DFT results

r2SCAN predicts that Hf₅TaRu₆ [Immm, orthorhombic] has an elastic constant C44 of 88.7 GPa, an elastic constant C55 of 132 GPa and an elastic constant C66 of 87.8 GPa.